DFT results

NaBiTi2O6 [P4mm] by MACE-MPA-0 (machine-learned potential) => volume 13.6 Å³ per atom
HfZr5N6 [P2/m], +2.4% biaxial strain parallel to (001) by PET-OMat-S (machine-learned potential) => volume 12.4 Å³ per atom
TiMoN2 [P63/mmc], at 8 GPa by SevenNet-l3i5 (machine-learned potential) => volume 9.7 Å³ per atom
Al3P2As [P3m1], +1.5% [0001] uniaxial strain by SevenNet-0 (machine-learned potential) => volume 21.8 Å³ per atom
InGa2BN4 [P3m1] by DFT (LDA) => volume 10.7 Å³ per atom
In3NP2 [Immm] by DFT-PBE => volume 18.5 Å³ per atom
TiW2NbSi4 [Pmm2] by rev-vdW-DF2 => volume 15.1 Å³ per atom
ordered ZnS0.5Te0.5 [P3m1] by SCAN => volume 23.7 Å³ per atom